DFT results

| Crystal | Space group | Case | Method | Remark | Result |
|---|---|---|---|---|---|
| the aqueous oxidation of the Si-Si bond of Si(OH)3-SiH3 (a cluster model of silicon) by HO2⁻ | - | 6 further explicit waters, etchant at 1 mol/L, multistep oxidation | ωB97M-V/SMD//B3LYP-D4 | this method missed its lab check; the change with temperature is unreliable | activation free energy at 80 °C (largest rise from the reactants or any earlier minimum) 40.4 kJ/mol; log10(k_Eyring/s⁻¹) per bond at 80 °C with 1 mol/L etchant 6.9 |
| zinc-blende BP | - | cobalt at an interstitial site (Co(i)), at the chemical-potential limit giving the lowest formation energy, Δμ(Co) = -0.36 eV (elemental reference) | r2SCAN with HSE06 band edges | a lower state may be missing; not checked against measurements | energy of formation for net charge +1 with the electron chemical potential at the VBM 2.67 eV; energy of formation for net charge 0 with the electron chemical potential at the VBM 3.65 eV; energy of formation for net charge -1 with the electron chemical potential at the VBM 5.17 eV; defect formation energy E^f for a mid-gap Fermi level 3.65 eV |
| Cu(111) slab, initially bare, with H surface coverage of 13.7 atoms per square nanometre | - | removal of one surface atom as CuH(g), lateral cell area of 0.66 nm² | rev-vdW-DF2//r2SCAN+rVV10 | not checked against measurements; an upper bound | minimum removal energy over the sites sampled, any ligands coming from the surface 3.80 eV |
| gas-phase dissociative electron attachment e⁻ + BCl2(acac) → BCl2⁻ + acac | - | acac: acetylacetonato | B2GP-PLYP-D3(BJ)//ωB97X-D3(BJ) | not checked against measurements | 0 K thermochemical limit for the reaction 4.56 eV |
| polar orthorhombic (Pca21) Hf0.5Zr0.5O2 with Lu on 6.25% of the cation sites and Ta on 6.25% of the cation sites | - | stress-free, one quasi-random Hf14Zr14Lu2Ta2O64 cell, uniform polarization reversal with oxygen crossing the cation planes, through Pbcm | HSE06 on r2SCAN+rVV10 geometries | not checked against measurements | polarisation switching barrier 177.6 meV per formula unit |
| amorphous organosilicate dielectric (SiCOH) containing one -CH3 group per silicon atom (simulated as Si22C22O33H66) | - | reaction Si-CH3 + HCl → Si-Cl + CH4 of one molecule with one Si-CH3 bond, scission of one 1.85 Å bond chosen for its low-energy product, with 2 O and 2 C around the attacked silicon and 3 H and 1 Si around the leaving carbon, whose other bonds lie 110°, 111° and 112° from it | transition-state theory on r2SCAN+rVV10 | not checked against measurements; the glass is a bond-switching model; no tunnelling or back reaction | common logarithm of the preexponential factor A in s⁻¹ (T = 25 °C, zero-point contribution included) 12.4; log₁₀ of the elementary-step rate constant in s⁻¹ once the molecule has reached the bond, at 400 °C 2.0; log10 of the reaction rate per bond in s⁻¹ at 400 °C, in equilibrium with the gas at 1 bar -5.4; common logarithm of the preexponential factor A in s⁻¹ (T = 400 °C, zero-point contribution included) 12.3; log₁₀ of the elementary-step rate constant in s⁻¹ once the molecule has reached the bond, at 900 °C 6.3; log10 of the reaction rate per bond in s⁻¹ at 900 °C, in equilibrium with the gas at 1 bar -0.7 |
| amorphous In-Ga-Zn-O (In:Ga:Zn = 10:1:1) | - | O atom (of a hydroxyl; neighbours In at 2.16 Å (which has 6 O), In at 2.16 Å (6 O), Zn at 2.39 Å (5 O); H at 0.985 Å; 0.98 Å from the defect) at interstitial H (charge +1; as a hydroxyl; nearest metals Zn at 2.2 Å, In at 2.5 Å, In at 2.6 Å, In at 2.7 Å and In at 2.9 Å) | HSE06 on r2SCAN geometries | such values missed their lab check; a learned potential made the glass | ¹⁷O quadrupolar coupling constant C_Q -4.73 MHz; asymmetry parameter of the nuclear quadrupole interaction 0.02 |
| zincite (ZnO) | - | nitrogen at an interstitial site (N(i)), most stable configuration of each charge state | hybrid DFT (HSE06) | not checked against measurements | lowest eigenvalue of the elastic dipole tensor in charge state +1, with the Fermi level at the VBM (positive for lattice expansion) 12.3 eV; intermediate principal double-force moment of the defect (elastic dipole, positive = expansive), charge +1, Fermi level at the top of the valence band 13.0 eV; P1 in the +1 charge state for EF = Ev (elastic dipole principal values ordered P1 ≥ P2 ≥ P3, positive for dilatation of the crystal) 15.8 eV |
| gas-phase dissociative electron attachment e⁻ + Nb(OEt)4 → Nb(OEt)3⁻ + OEt | - | - | r2SCAN-D4//ωB97X-D3(BJ) | not checked against measurements; a structure keeps a stray imaginary mode | 0 K thermochemical limit for the reaction 3.75 eV |
| GaAs | #216 | shear displacement of 1/2[1-10] across the (111) slip plane, shuffle plane, p-type with a carrier density of 2×10²⁰ cm⁻³ | PBEsol on r2SCAN geometries | not checked against measurements | γus (normal relaxation only) 1147 mJ/m² |
| aqueous Si-N scission with the HF/H3O⁺ pair as the etchant (Si(OH)3-NHBH2 cluster for SiBN) | - | 3 additional explicit water molecules, 1 M preassociated etchant, associative pathway | ωB97M-V/C-PCM//B3LYP-D4 | this method missed its lab check | free energy of the product complex with respect to the isolated reactants at 25 °C -47.6 kJ/mol |
| loss of neutral O2CH from gas-phase Ru(O2CH)⁻ to give Ru⁻ | - | - | ωB97M-V//ωB97X-D3(BJ) | not checked against measurements; an atom's spin-orbit lowering may be too small | dissociation energy D_0 4.02 eV |